DFT results

At the PBEsol+DMFT level, MnPt4CoNi3 (space group Imm2, orthorhombic) (ε_biax = +1% in the (001) plane) shows a maximum long-time d-shell magnetic moment in the paramagnetic phase of 3.586 μ_B and a largest instantaneous d-electron local moment of 3.752 μ_B.
According to PET-MAD-S 1.6 (machine-learned potential), PdTe5 (space group C2/m, monoclinic) (remark: doubtful: it relaxed to a cell whose proportions differ from the given one's by over 8%) has a mean atomic volume of 30.1 Å³ per atom.
According to GGA-PBEsol, Ti8Co3Cu (space group C222, orthorhombic) has an E_f of -0.21 eV atom⁻¹.
According to HSE06 hybrid DFT, Ba9Ge4O (space group I4/m) (+1.5% uniaxial strain along [001]) has a theoretical band gap of 0.38 eV.